## adlayer of Me-amd on Al/Cu-terminated θ-CuAl2(101), 1.41 nm² cell, Me-amd: N,N'-dimethylacetamidinate
rev-vdW-DF2 results
remark: the surface itself rearranges
WF at 2.1 per nm²: 2.49 eV
Δq_Bader per adsorbate (mean, negative for electron gain) at 2.1 nm⁻²: -0.98 e
WF at 2.8 per nm²: 2.14 eV

## CoSi2(111) with Si–Co–Si trilayer termination and 0.9 N atoms nm⁻² adsorbed on the initially clean surface, surface unit cell of 1.10 nm²
RPBE//r2SCAN+rVV10 results
remark: a rebuilt layer, which a real surface needn't reach; r2SCAN+rVV10's magnetism here may be an artefact
vacuum level relative to the Fermi level: 4.78 eV
Φ(modified) − Φ(unmodified): -0.27 eV

## Ni2Al3 (P-3m1), free-standing 1.08 nm diameter [2-1-10] nanowire, 27 atoms per repeat, as Al16Ni11
RPBE on rescaled r2SCAN geometries results
remark: this method missed its lab check on elements' work functions
workfunction ϕ: 4.07 eV

## osmium silicide OsSi (Pm-3m), freestanding nanowire (growth direction [100], diameter 0.47 nm), 4 atoms/cell, cell formula Os2Si2
RPBE on rescaled r2SCAN geometries results
remark: this method missed its lab check on elements' work functions; run without spin, though it may be magnetic
workfunction ϕ: 4.39 eV

## adsorbed NH2 on Al/Cu-terminated η2-CuAl(001), axes b < c < a, 1.23 nm² surface supercell
rev-vdW-DF2 results
remark: at best metastable in rev-vdW-DF2; may be far too high, as forms that rebuild the surface were set aside
WF at 12.2 per nm²: 2.42 eV
Δq_Bader per adsorbate (mean, negative for electron gain) at 12.2 nm⁻²: -0.80 e

## initially bare NbN(100), after replacing 5.2 N per nm² by 3 Cl each, 0.78 nm² cell
RPBE//r2SCAN+rVV10 results
remark: a rebuilt layer, which a real surface needn't reach; the slab may be too thin
vacuum level relative to the Fermi level: 5.27 eV
Φ(modified) − Φ(unmodified): 2.27 eV

## Rh(100) bearing a layer of Rh adatoms, 1.16 nm² surface supercell
rev-vdW-DF2 results
remark: at best metastable in rev-vdW-DF2; lies above a mixture of thinner and denser layers in rev-vdW-DF2
WF at 15.5 per nm²: 5.35 eV
Δq_Bader per adsorbate (mean, negative for electron gain) at 15.5 nm⁻²: -0.04 e

## clean Co(0001) surface after uptake of 14.3 Cl atoms/nm², surface unit cell of 0.63 nm²
RPBE//r2SCAN+rVV10 results
remark: a rebuilt layer, which a real surface needn't reach; r2SCAN+rVV10 missed its lab check on level shifts
vacuum level relative to the Fermi level: 6.38 eV
Φ(modified) − Φ(unmodified): 1.55 eV